Simulation summary

- Ba3Zr2HfO9 (P4/mmm): PBEsol (remark: doubtful) harmonic average of the effective mass of holes over crystal directions 1.211 m₀
- AgAl3 (R-3m): PBEsol (remark: doubtful) density of states within about 0.2 eV of the Fermi energy 0.361 states/eV per atom